Computed values

## Al2Mo3N6 [#182]
r²SCAN results
mass density: 6.67 g/cm^3
energy relative to the most stable decomposition products: -13 meV atom⁻¹
cohesive energy per atom: 5.76 eV per atom

## Mg3Si4H4Br6 [P-3m1]
r²SCAN results
magnetic moment per atom: 0.00 Bohr magnetons per atom

## chalcopyrite copper aluminum sulfide [#122], interstitial H (H_i)
r²SCAN+rVV10, against HSE06's band edges results
donor level below the CBM: 1.88 eV
acceptor energy level E_A measured from the top of the valence band: 1.26 eV
ionization energy of the deepest defect level, measured from the nearer band edge: 1.26 eV

## Co5Pt4Ge [P4/m], (110) surface
r²SCAN results
electron work function: 4.74 eV

## AsOSmZn [#166]
the study of doping limits (r²SCAN, against HSE06's band edges) results
p-type doping limit relative to the valence band maximum: -1.06 eV
n-type Fermi-level pinning position below the conduction band edge: 0.64 eV

## Al2OsRuSi [#107]
r²SCAN results
mass density: 9.36 g/cm^3
energy relative to the most stable decomposition products: 5 meV atom⁻¹
cohesive energy per atom: 5.93 eV per atom
total DOS at the Fermi energy: 0.02 per eV per atom

## AlGeMgO6Y [#5]
r²SCAN results
computed band gap: 4.37 eV

## Hf4InS8 [#166]
r²SCAN results
average volume per atom: 23.9 Å³ per atom

## Se4Te2W3 [#8]
the study of doping limits (r²SCAN+rVV10, against HSE06's band edges) results
p-type doping limit relative to the valence band maximum: -1.32 eV
n-type Fermi-level pinning position below the conduction band edge: -0.92 eV

## Ba4Cd4Ge19(111) slab [#217]
r²SCAN results
remark: may be polar
surface formation energy: 0.69 J/m2

## Ge3Nb2Zr3 [#193]
r²SCAN results
magnetic moment per atom: 0.00 Bohr magnetons per atom

## Ir2Os [#63]
r²SCAN+rVV10 results
mass density: 22.68 g/cm^3
energy relative to the most stable decomposition products: 24 meV atom⁻¹
cohesive energy per atom: 7.91 eV per atom
total DOS at the Fermi energy: 0.74 per eV per atom

## As4MgZn3 [#4]
r²SCAN+rVV10 results
G-modulus: 38 GPa
Young's modulus E: 95 GPa

## Be8BCl3F16 [P6/m]
r²SCAN results
average volume per atom: 16.7 Å³ per atom

## AlAs3In2 [#31]
HSE06 results
computed minimum direct band gap: 1.01 eV

## C4Nb5(001) slab [#87]
r²SCAN results
remark: on (001), next to Nb
kinetic barrier to dissociative adsorption of NH3 gas with the r2SCAN meta-GGA: 0.27 eV
activation barrier E_a for NH3(ads) dissociation calculated with the r2SCAN functional: 1.25 eV
r2SCAN transition-state energy for NH3 dissociation: 0.27 eV
energy of dissociatively adsorbed NH3 with adjacent fragments, using the r²SCAN functional: -1.41 eV